Calculated properties

Within PET-MAD-S 1.6 (machine-learned potential), trigonal Li3AgAu2At6 (space group P31m) is found to have an E_form of -0.65 eV atom⁻¹.
Within PBEsol, trigonal Mg2CdO3 (space group P-3m1) is found to have a wavenumber of the lowest-lying optical phonon at the Brillouin zone centre (negative if imaginary) of 125.6 cm^-1, a mean phonon thermal conductivity κph at a temperature of 300 K of 9.111 W/(m·K), a κph(300 K) perpendicular to the c axis of 10.16 W/(m·K) and an isotopically pure lattice thermal conductivity κ_pure at room temperature, averaged over x, y and z of 9.370 W/(m·K).
GeSi3 (space group Pmma) (+2% uniaxial strain along [100], other dimensions held) was studied in PBEsol, where its calculated band gap Eg equals 0.24 eV.
Within HSEsol, Ir5Ag (space group P4/mmm) is found to have a near-Fermi-level density of states (DOS, window half-width ≈ 0.4 eV) of 0.647 states/eV per atom.
Within r2SCANh, FrTl2NbS4 (space group I-42m) (-1.6% uniaxial strain along [110]) is found to have a calculated Eg^dir of 3.392 eV.
Within PBEsol, tetragonal Y2PtIn (space group P4/mmm) is found to have a near-Fermi-level density of states (DOS, window half-width ≈ 0.2 eV) of 0.618 states/eV per atom, a polycrystalline shear modulus in the Voigt-Reuss-Hill approximation of 30.48 GPa, a VRH-averaged elastic modulus E of 81.51 GPa, an elastic constant C11 of 128.6 GPa, an elastic constant C12 of 63.51 GPa and an elastic constant C13 of 73.29 GPa.
tetragonal BaSrSn2N4 (space group I-4) (uniaxially strained by +1% along [110], zero transverse strain) was studied in PBEsol (remark: doubtful), where its average high-frequency dielectric constant equals 6.858 and its direction-averaged n(0) equals 2.619.
Within HSE06, orthorhombic CsKMg2SbAs (space group Imm2) is found to have a ρ of 3.533 g/cm^3, a mean nearest-neighbour (NN) spacing of 3.054 Å, a unit-cell parameter a of 6.690 Å, a cell length b of 6.723 Å, a unit cell dimension c of 17.44 Å and an avg. distance from Sb to its 4 NNs of 2.928 Å.
tetragonal Ca2H2BrI (space group P4mm) was studied in PBEsol, where its harmonic mean of the directional hole effective masses equals 0.637 m0, its polycrystalline shear modulus in the Voigt-Reuss-Hill approximation equals 15.61 GPa, its VRH-averaged elastic modulus E equals 37.28 GPa, its elastic constant C11 equals 80.67 GPa and its elastic constant C12 equals 11.04 GPa.
Within HSE06, orthorhombic ordered Ba0.5Sr0.25Ca0.25 (space group Imm2) is found to have a V/N of 57.6 Å3/atom.
Within PET-OMat-S (machine-learned potential), trigonal W3VC2Si2 (space group P3m1) is found to have a K0 of 229 GPa.
Within AM05, orthorhombic BaSc2S2Se2 (space group Cccm) is found to have a harmonic mean of the directional hole effective masses of 1.522 m0.